Calculated properties

formula  symmetry  system  theory  remark  energy of formation [eV/atom]
NbS3-I  P-1  -  r2SCAN+D3(BJ)  doubtful: it includes the strain energy of another functional's geometry  -1.04
ScAuGa  Pnma  -  AM05  doubtful: it includes the strain energy of another functional's geometry  -0.77
orthorhombic Cu2 Ge1 Se1 Te2  Imm2, #44  -  r²SCAN  -  -0.17
cubic Ba2 O6 Ru1 Ti1  Fm3̄m, #225  -  PBEsol  -  -2.57
monoclinic ordered Sn₁.₂₅Si₀.₇₅GeC  Cm, #8  -  PET-MAD-S 1.6 (machine-learned potential)  -  0.38
K3NaAg2SbBi  Pm  -  HSE06  -  -0.41
hexagonal Cu1 Ge2 La2 Pd1  P6̄m2, #187  -  optB88-vdW  doubtful: it includes the strain energy of another functional's geometry  -0.79
monoclinic Al1 N3 Y2  C2/m, #12  -  PBEsol  -  -1.46
Cs2I3BrF2  I4mm  -  PET-MAD-S 1.6 (machine-learned potential)  -  -1.62
TbRh2Ge2  I4/mmm  -  MACE-MPA-0 (machine-learned potential)  -  -0.90
triclinic I2 Nb1 S1 Se1  P1̄, #2  2D sheet, 1 layer  SevenNet-l3i5 (machine-learned potential)  doubtful: it includes the strain energy of another functional's geometry  -0.67
Fe4Co  Fmmm  -  BEEF-vdW  doubtful: it includes the strain energy of another functional's geometry  -0.02
monoclinic Bi2 O10 Se3  C2/c, #15  -  PBEsol  -  -1.01
tetragonal Ag4 Ca5 Zn1  P4/mmm, #123  -  HSE06  doubtful: it includes the strain energy of another functional's geometry  -0.24
monoclinic As2 Be1 Mg1 P2 Si2  C2, #5  -  PET-OMAD-S (machine-learned potential)  -  -0.27
Au2InBSe4  I-4  -  PET-OMat-S (machine-learned potential)  -  -0.12